Simulation summary

Calculations on Fm-3m Pb(100)/Fm-3m RbCl(100) with r2SCAN+rVV10 with HSE06 band edges (remark: this method failed a lab check: a barrier's change between two metals on one substrate) yield an n-type Schottky barrier of 2.57 eV and a p-type Schottky barrier of 3.73 eV.

With r2SCAN+rVV10 with HSE06 band edges, we obtain for P4/mmm TiAlN2(001) [rock salt (100)] on Cmce P(010) (remark: this method failed a lab check: a barrier's change between two metals on one substrate) an n-type Schottky barrier of 0.155 eV and a p-type Schottky barrier of 0.238 eV.

Calculations on Pm-3m ScPt3(100)/Fm-3m RbCl(100) with r2SCAN+rVV10 with HSE06 band edges (remark: this method failed a lab check: a barrier's change between two metals on one substrate) yield an n-type Schottky barrier of 2.57 eV and a p-type Schottky barrier of 3.73 eV.

With r2SCAN+rVV10 with HSE06 band edges, we obtain for P2_1/m Nb2Se3(10-1)/Ibam Ba2ZnBi2(010) (remark: this method failed a lab check: a barrier's change between two metals on one substrate) an n-type Schottky barrier of 0.414 eV and a p-type Schottky barrier of -0.382 eV.

Calculations on a Nb2CS2 contact to GaSe monolayer with r2SCAN+rVV10 with HSE06 band edges (remark: this method failed a lab check: a barrier's change between two contacts, against spectra) yield an n-type Schottky barrier of 2.18 eV and a p-type Schottky barrier of 0.809 eV.

With r2SCAN+rVV10 with HSE06 band edges, we obtain for Im-3m Nb(100)/Pbca HfO2(010) (remark: this method failed a lab check: a barrier's change between two metals on one substrate) an n-type Schottky barrier of 1.20 eV and a p-type Schottky barrier of 4.81 eV.

With r2SCAN+rVV10 with HSE06 band edges, we obtain for Fm-3m Cu(111)/P3_121 GaPO4(0001) (remark: this method failed a lab check: a barrier's change between two metals on one substrate) an n-type Schottky barrier of 2.52 eV and a p-type Schottky barrier of 4.19 eV.

With r2SCAN+rVV10 with HSE06 band edges, we obtain for Fm-3m ZrN(100)/Pnma AlO2H(100) (remark: this method failed a lab check: a barrier's change between two metals on one substrate) an n-type Schottky barrier of 1.98 eV and a p-type Schottky barrier of 5.87 eV.

With r2SCAN with HSE06 band edges, we obtain for CoSi on top of Ga2AsSb(110) (remark: this method failed a lab check: a barrier's change between two contacts on one III–V crystal; this method failed a lab check: a barrier's change between two nitrides or other such compounds on Si or Ge) an n-type Schottky barrier of 0.135 eV and a p-type Schottky barrier of 0.276 eV.

With r2SCAN+rVV10 with HSE06 band edges, we obtain for Fm-3m TiN(100)/P4/nmm PrOI(001) (remark: this method failed a lab check: a barrier's change between two metals on one substrate; 4f levels left out) an n-type Schottky barrier of 0.582 eV and a p-type Schottky barrier of 3.74 eV.

Calculations on Pm-3m HfIr3(111)/P6_3/mmc WSe2(0001) with r2SCAN+rVV10 with HSE06 band edges (remark: this method failed a lab check: a barrier's change between two metals on one substrate) yield an n-type Schottky barrier of 0.437 eV and a p-type Schottky barrier of 0.979 eV.

With r2SCAN+rVV10 with HSE06 band edges, we obtain for Pnma NiSi(001) on P-4m2 AlInP2(100) [zincblende (110)] (remark: this method failed a lab check: a barrier's change between two metals on one substrate) an n-type Schottky barrier of 1.33 eV and a p-type Schottky barrier of 0.856 eV.